With r²SCAN+rVV10 with HSE06 band edges, we obtain for Pm-3m YPd3(100) on Pa-3 RuSe2(100) (remark: this method failed a lab check: a barrier's change between two metals on one substrate) an n-type barrier height of -0.108 eV and a p-type barrier height of 1.33 eV.

Calculations on orthorhombic IrSi(010) deposited on orthorhombic Al4CO4(010) with r²SCAN+rVV10 with HSE06 band edges (remark: this method failed a lab check: a barrier's change between two metals on one substrate) yield an n-type barrier height of 1.88 eV and a p-type barrier height of 3.33 eV.

With r²SCAN+rVV10 with HSE06 band edges, we obtain for tetragonal CoPt(101) deposited on hexagonal MoS2(0001) (remark: this method failed a lab check: a barrier's change between two metals on one substrate) an n-type barrier height of 0.558 eV and a p-type barrier height of 0.888 eV.

Calculations on tetragonal TiAl3(112) deposited on cubic La2Hf2O7(110) with r²SCAN+rVV10 with HSE06 band edges (remark: this method failed a lab check: a barrier's change between two metals on one substrate) yield an n-type barrier height of 2.06 eV and a p-type barrier height of 3.85 eV.

With r²SCAN+rVV10 with HSE06 band edges, we obtain for monoclinic TaTe2(20-1) deposited on monoclinic In2Ge2O7(110) (remark: this method failed a lab check: a barrier's change between two metals on one substrate) an n-type barrier height of 0.724 eV and a p-type barrier height of 3.15 eV.

With r²SCAN+rVV10 with HSE06 band edges, we obtain for hexagonal ZrNi3(0001) deposited on InSe(0001) (P-6m2) (remark: this method failed a lab check: a barrier's change between two metals on one substrate) an n-type barrier height of 0.326 eV and a p-type barrier height of 0.776 eV.

Calculations on R-3m PtCoO2(0001) on R-3c Al2O3(0001) with r²SCAN+rVV10 with HSE06 band edges (remark: this method failed a lab check: a barrier's change between two metals on one substrate) yield an n-type barrier height of 3.27 eV and a p-type barrier height of 4.92 eV.

Calculations on the Zn(0001)/1L ZrSe3 junction with r²SCAN+rVV10 with HSE06 band edges (remark: the sheet didn't stay whole; this method failed a lab check: a barrier's change between two contacts, against spectra) yield an n-type barrier height of 0.584 eV and a p-type barrier height of 0.640 eV.

Calculations on cubic TiC(100) deposited on cubic GaP(110) with r²SCAN+rVV10 with HSE06 band edges (remark: this method failed a lab check: a barrier's change between two metals on one substrate) yield an n-type barrier height of 0.555 eV and a p-type barrier height of 1.66 eV.

With r²SCAN+rVV10 with HSE06 band edges, we obtain for the Co(10-10)/1L WSe2 junction (remark: this method failed a lab check: a barrier's change between two contacts, against spectra) an n-type barrier height of 0.714 eV and a p-type barrier height of 1.04 eV.

With r²SCAN+rVV10 with HSE06 band edges, we obtain for the Sn(100)/1L GaTe junction (remark: this method failed a lab check: a barrier's change between two contacts, against spectra) an n-type barrier height of 0.643 eV and a p-type barrier height of 1.48 eV.

With r²SCAN+rVV10 with HSE06 band edges, we obtain for Pm-3m LaPb3(100) on I41/a BaWO4(001) (remark: this method failed a lab check: a barrier's change between two metals on one substrate) an n-type barrier height of 0.723 eV and a p-type barrier height of 5.49 eV.

Calculations on Cmcm Fe3Al2Si4(001) on I-42d CuGaTe2(103) with r²SCAN+rVV10 with HSE06 band edges (remark: this method failed a lab check: a barrier's change between two metals on one substrate) yield an n-type barrier height of 1.00 eV and a p-type barrier height of 0.199 eV.

Calculations on rutile IrO2(110) deposited on wurtzite-stannite Cu2ZnSiS4(110) with r²SCAN+rVV10 with HSE06 band edges (remark: this method failed a lab check: a barrier's change between two metals on one substrate) yield an n-type barrier height of 1.98 eV and a p-type barrier height of 0.718 eV.

Calculations on the BeTe(110)/Gd3Si5 interface with r²SCAN with HSE06 band edges (remark: this method failed a lab check: a barrier's change between two contacts on one III–V crystal; this method failed a lab check: a barrier's change between two nitrides or other such compounds on Si or Ge; 4f levels left out) yield an n-type barrier height of 1.53 eV and a p-type barrier height of 0.883 eV.

Calculations on cubic RhSi(100) deposited on monoclinic HfO2(11-1) with r²SCAN+rVV10 with HSE06 band edges (remark: this method failed a lab check: a barrier's change between two metals on one substrate) yield an n-type barrier height of 1.69 eV and a p-type barrier height of 3.98 eV.

Calculations on Al3Sc(111) on top of corundum-type Al2O3(0001) with r²SCAN+rVV10 with HSE06 band edges yield an n-type barrier height of 4.65 eV.

Calculations on hexagonal SrAg5(0001) deposited on cubic ZnGa2O4(111) with r²SCAN+rVV10 with HSE06 band edges (remark: this method failed a lab check: a barrier's change between two metals on one substrate) yield an n-type barrier height of 0.670 eV and a p-type barrier height of 3.75 eV.

Calculations on cubic NbN(100) deposited on antifluorite K2Te(111) with r²SCAN+rVV10 with HSE06 band edges (remark: this method failed a lab check: a barrier's change between two metals on one substrate) yield an n-type barrier height of 0.757 eV and a p-type barrier height of 2.02 eV.

Calculations on a-P0.7Hf0.3O2.35/GaN with r²SCAN with hybrid band edges (remark: a learned potential made the glass; this method failed a lab check: barrier for electrons) yield a conduction band discontinuity ΔEc (positive if higher in P0.7Hf0.3O2.35) of 3.94 eV.

With r²SCAN+rVV10 with HSE06 band edges, we obtain for Cu(111) on top of BaO-terminated BaZrO3(001) an n-type barrier height of 1.69 eV.

Calculations on cubic CoSi2(111) deposited on cubic ScN(100) with r²SCAN+rVV10 with HSE06 band edges (remark: this method failed a lab check: a barrier's change between two metals on one substrate) yield an n-type barrier height of -0.154 eV and a p-type barrier height of 1.08 eV.

With r²SCAN+rVV10 with HSE06 band edges, we obtain for cubic ErSb(100) deposited on cubic Ge(100) (remark: this method failed a lab check: a barrier's change between two metals on one substrate; 4f levels left out) an n-type barrier height of 0.796 eV and a p-type barrier height of -0.125 eV.

With r²SCAN+rVV10 with HSE06 band edges, we obtain for the Sn(101)/1L SnSe junction (remark: this method failed a lab check: a barrier's change between two contacts, against spectra) an n-type barrier height of 0.822 eV and a p-type barrier height of 0.723 eV.